Computed values

Q: What does DD-r²SCAN give for a substitutional magnesium impurity at the aluminum site (Mg_Al) in wurtzite aluminium nitride (net spin 1 μB at charge 0 and 0 μB at charge -1) (remark: such values missed their lab check)?
A: The vertical emission energy for recombination of a conduction band electron with the defect in charge state 0 is 4.55 eV, the optical ionization energy (vertical) for electron detrapping from charge -1 is 6.21 eV, the photon energy of vertical emission on hole capture at charge -1, if radiative is 0.44 eV and the vertical optical transition energy for hole ionization at q = 0 is 2.10 eV.

Q: What does r²SCAN ΔSCF on r²SCAN+rVV10 geometries give for an O atom (in C12H10Co2O6; bonded to C, and to Hf of the surface; O-C 1.17 Å, O-surface Hf 2.55 Å; one of 2 alike) of reacted dicobalt hexacarbonyl tert-butylacetylene (rearranged) on pristine (-111) facet of m-HfO2 (coverage 0.76 per nm²) (remark: not checked against measurements; other products may be lower; less sure, as electrons probably drifted into a level that the hole pulls down)?
A: The core-level O 1s binding-energy shift (relative to O bonded to C in gaseous CCTBA) is -0.61 eV and the final-state (screening) part of the O 1s shift (relative to O bonded to C in gaseous CCTBA) is -1.27 eV.

Task: estimate the HSE06 result for Cl on C's site next to interstitial F in 4H-SiC (P63mc) (4H polytype, charge +1, spin 1/2, on the hexagonal site of C, about C1 symmetry, nucleus: C with 4 Si at 1.86 to 1.90 Å, 4.38 Å from the atom with the most spin).
Answer: isotropic ¹³C hyperfine coupling constant 30.2 MHz, dipolar ¹³C hyperfine coupling constant T (A∥ = a_iso + 2T) 0.98 MHz, net spin within the atom's Voronoi cell 0.013 electrons, atomic s spin population ρ_s (PAW sphere) 0.004 electrons and p contribution to the site's PAW-sphere spin magnetisation 0.004 electrons

Task: estimate the r²SCAN on HSE06 geometries result for F on O's site next to W on Hf's site in HfZrO4 (Pc) (polar orthorhombic phase, Hf and Zr in alternate (001) planes, charge +1, spin 1, on the O site with 2 Hf and 1 Zr at a mean 2.11 Å, about C1 symmetry, nucleus: Hf with 7 O at 2.05 to 2.26 Å, 3.48 Å from the atom with the most spin) (remark: hardly checked against measurements for such a metal; the isotropic part lacks core polarization).
Answer: isotropic hyperfine coupling constant of ¹⁷⁷Hf 6.61 MHz and axial part (A∥ − A_iso)/2 of the ¹⁷⁷Hf hyperfine tensor 0.33 MHz

Task: estimate the r²SCAN-D4//ωB97X-D3(BJ) result for the gas-phase protolysis Ni(CH2CHCH2)Cp + (CH3)3CNH2 → Ni((CH3)3CNH)Cp + CH3CHCH2 (remark: the same calculation in ωB97M-V missed its lab check on activation energies).
Answer: enthalpy of activation at 298 K (triplet pathway, from separated reactants) 99.7 kJ/mol

Task: estimate the PBEsol result for ruthenium metal (Fm-3m) (under a constant hydrostatic pressure of 4 GPa, in shear on (111) along [11-2], other stresses relaxed, stress and strain counted from the hydrostatic state) (remark: past the first instability in r2SCAN).
Answer: Cauchy shear stress at 10.5% shear strain 16.6 GPa, Cauchy shear stress at 14% shear strain 21.0 GPa, Cauchy shear stress at 17.5% shear strain 24.1 GPa, Cauchy shear stress at 21% shear strain 25.3 GPa and Cauchy shear stress at 24.5% shear strain 24.5 GPa

Q: What does r2SCAN give for F in an interstitial site at the RuAl(110)–Ti(0001) coincidence boundary (one solute atom per 1.26 nm², matched at 10:18 surface cells, rotated by 5.3°, Ti strained by -2.2% and -4.2%) (remark: this method missed its lab check; an idealized interface, with no sites tried inside the Ti; a lower, rearranged form isn't counted; the conductor would break within itself first)?
A: The Rice-Wang change in work of separation per solute atom, solute on the Ti fracture surface (negative if embrittling) is -2.37 eV and the solute-induced change in work of separation, with the solute on the Ti side after fracture is -0.30 J/m².

Task: estimate the harmonic transition-state theory on RPBE//rev-vdW-DF2 result for the surface step H2* + Cl* → HCl* + H* on an Rh(211) slab carrying 5.6 preadsorbed Cl atoms per nm² (1.07 nm² cell).
Answer: base-10 logarithm of the per-site forward rate constant in s⁻¹ at 200 °C and unit coverages 4.7, base-10 logarithm of the per-site forward rate constant in s⁻¹ at 300 °C and unit coverages 6.1, base-10 logarithm of the per-site forward rate constant in s⁻¹ at 400 °C and unit coverages 7.2 and log10 of the reverse rate coefficient in s⁻¹ per surface site at 300 °C, for unit coverages of the reacting species 5.4